Computed values

chalcopyrite copper gallium telluride, silicon replacing gallium, defect formation energy minimized over growth conditions; r2SCAN+rVV10 with HSE06 band edges (remark: further charges may be stable); defect formation energy at the valence band maximum (q = +1): 0.12 eV; defect formation energy at the valence band maximum (q = 0): 1.20 eV; defect formation energy at the valence band maximum (q = -1): 2.20 eV; defect formation energy at the valence band maximum (q = -2): 4.28 eV; defect formation energy at the valence band maximum (q = -3): 5.90 eV
C9H5CrNO4 [P2_1/c], fluorine replacing oxygen, site multiplicity 4, Wyckoff letter e, coordinates 0.45 0.62 0.05; HSE06; acceptor level (0/1−) above Ev: 2.16 eV; acceptor level (0/1−) below Ec: 0.54 eV
Co2Al9 [P2_1/c], single gold impurity atom; r2SCAN (remark: it replaces Co; with a chemical potential of -1.56 eV for the replaced atom); enthalpy of solution from the pure element: -0.72 eV
alpha-quartz silica, fluorine replacing oxygen; r2SCAN; metastable donor level (1+/0) above Ev: 4.51 eV; metastable acceptor level (0/1−) above Ev: 4.10 eV
ZnAlON [Pmc2_1], (110) surface, top layer ZnAlON, then ZnAlON; r2SCAN; vertical relaxation of surface oxygen (negative towards the centre of the slab): 0.02 Å; vertical relaxation of surface zinc (negative towards the centre of the slab): -0.13 Å; vertical relaxation of surface aluminum (negative towards the centre of the slab): -0.41 Å; vertical relaxation of surface nitrogen (negative towards the centre of the slab): 0.09 Å
Ca2MgO3 [P-3m1], vacant magnesium site; r2SCAN with HSE06 band edges; no. of unpaired electrons for defect charge -1: 1; no. of unpaired electrons for defect charge -2: 0.00
D03 Cu3Sn, (110) surface, top layer Cu3Sn, then Cu3Sn; r2SCAN; WF: 4.5 eV
HfTi4Bi4 [I4/m], (100) surface, ending in Bi over Ti; r2SCAN; vertical relaxation of surface bismuth (negative towards the centre of the slab): 0.01 Å
KTl2ReBr8 [P2/m]; r2SCAN+rVV10; net magnetic moment μ: 0.2 μB/atom
Ca3Cu2Zn2As4 [P-3m1], Zn on Cu's site; r2SCAN with HSE06 band edges; donor level (1+/0) above Ev: 0.64 eV; donor level (1+/0) below Ec: 0.03 eV
Ti2B3 [Cmcm], (010) surface, ending in Ti over B; r2SCAN; γ_surf: 2.5 J m-2
Cr5B3 [I4/mcm], (101) surface, top layer half a layer of B, then Cr, B and Cr; r2SCAN; direction-averaged surface stress (tensile positive): 2.7 N/m